Computed values

Crystal; Space group; Case; Method; Remark; Result
GaAlSb2; P-4m2; Pd on Al's site, an ordered alloy, with the pure elements as reservoirs; hybrid DFT (HSE06); "a hybrid suits this metal reservoir poorly; not checked against measurements"; "formation energy with Fermi level in mid gap 1.32 eV; most stable charge with Fermi level in mid gap -1 e; formation energy with Fermi level at valence band top (charge 0) 1.37 eV; formation energy with Fermi level at valence band top (charge -1) 1.87 eV; formation energy with Fermi level at valence band top (charge -2) 2.70 eV"
indium aluminum arsenide InAl3As4; P-43m; La_In center, ordered compound, μi set to the pure elements; r²SCAN with HSE06 band edges; not checked against measurements; "formation energy with Fermi level in mid gap -0.28 eV; most stable charge with Fermi level in mid gap 0.00 e"
GaAl7N8; Cm; Gd on Ga's site, an ordered alloy, with the pure elements as reservoirs; rev-vdW-DF2 with HSE06 band edges; "not converged with the cell's size; the guest's 4f shell is frozen; not checked against measurements"; "formation energy with Fermi level in mid gap 0.25 eV; most stable charge with Fermi level in mid gap 0.00 e"
gallium aluminum phosphide Ga3AlP4; P-43m; Li_Ga center, ordered compound, μi set to the pure elements; r²SCAN with HSE06 band edges; not checked against measurements; "formation energy with Fermi level in mid gap 1.19 eV; most stable charge with Fermi level in mid gap -2 e"
BiSbTe3; P2/m; Ba_Bi center, ordered compound, μi set to the pure elements; r²SCAN+rVV10 with HSE06 band edges; "an unsure finite-size correction; not checked against measurements"; "formation energy with Fermi level in mid gap -2.81 eV; most stable charge with Fermi level in mid gap -1 e"
gallium aluminum arsenide Ga7AlAs8; F-43m; Cd_Ga center, ordered alloy, 24g, 4 As first neighbours averaging 2.46 Å, elemental-reservoir limit with zero chemical potential offsets; rev-vdW-DF2 with HSE06 band edges; not checked against measurements; "formation energy with Fermi level in mid gap 0.94 eV; most stable charge with Fermi level in mid gap -1 e"
magnesium zinc selenide MgZnSe2; P-4m2; Si_i center, ordered compound, μi set to the pure elements; hybrid DFT (HSE06); "a lower state may be missing; not checked against measurements"; "formation energy with Fermi level in mid gap 3.51 eV; most stable charge with Fermi level in mid gap 2 e; formation energy with Fermi level at valence band top (charge +2) 0.57 eV; formation energy with Fermi level at valence band top (charge +1) 2.16 eV; formation energy with Fermi level at valence band top (charge 0) 3.76 eV; formation energy with Fermi level at valence band top (charge -2) 9.55 eV"
Al2SbAs; P-4m2; Li on Al's site, an ordered alloy, with the pure elements as reservoirs; hybrid DFT (HSE06); not checked against measurements; "formation energy with Fermi level in mid gap 1.14 eV; most stable charge with Fermi level in mid gap -1 e; formation energy with Fermi level at valence band top (charge 0) 1.41 eV; formation energy with Fermi level at valence band top (charge -1) 1.81 eV; formation energy with Fermi level at valence band top (charge -2) 2.52 eV"